Q: What does HSE06 hybrid DFT give for a pair made of N on the P site and P on the In site (NP–PIn) in cubic indium phosphide (space group #216) (charge +1, spin 1/2, about C3v symmetry) (remark: this charge is never the stable one)?
A: The total spin population on the In atoms is -0.03 electrons, the total spin population on the N atoms is 0.87 electrons and the total spin population on the P atoms is 0.15 electrons.